Simulation summary

Within HSE06 ΔSCF on r2SCAN+rVV10 geometries, a C atom (in C4H10Ga; bonded to 3 H and C; one of 2 alike) of reacted GaEt3 (split into C4H10Ga (on O) and C2H5 (on Si)) on dehydrated a-SiO2 surface carrying free OH groups (1.4 per nm²) alongside strained, exposed Si atoms (coverage 0.69 per nm²) (remark: its lab check passed, but had no case like this; one small patch, and a learned potential made the glass; the surface is metastable, as it has a lower form; other products may be lower) is found to have a core-level C 1s binding energy (from the vacuum level of the adsorbate-free surface, calibrated to one measured line) of 290.26 eV. A C atom (in CH3In; bonded to 3 H and In) of reacted InMe3 (split into CH3In (on Ru) and 2 × CH3 (on Ru)) on Ru(0001), with a quarter layer of O in hcp hollows (2×2) (coverage 0.99 per nm²) was studied in r2SCAN ΔSCF on r2SCAN+rVV10 geometries (remark: its lab check passed, but had no case like this; other products may be lower), where its core-level C 1s binding energy (from the Fermi level, calibrated to one measured line) equals 283.76 eV. A C atom (bonded to 3 H and C) of intact adsorbed RuCpEt(CO)2 on Mo(110), with half a layer of O in threefold hollows (2×1) (coverage 0.89 per nm²) was studied in PBEsol ΔSCF on r2SCAN+rVV10 geometries (remark: its lab check passed, but had no case like this), where its core-level C 1s binding energy (from the Fermi level, calibrated to one measured line) equals 284.30 eV. A C atom (bonded to 3 H and Al; C-Al 1.95 Å) of intact adsorbed AlMe2Cl on monoclinic HfO2(-111) hydroxylated to 2.3 bridged and 2.3 terminal OH groups/nm² (coverage 0.76 per nm²) was studied in PBEsol ΔSCF on r2SCAN+rVV10 geometries (remark: its lab check passed, but had no case like this), where its core-level C 1s binding energy (from the vacuum level of the adsorbate-free surface, calibrated to one measured line) equals 288.19 eV.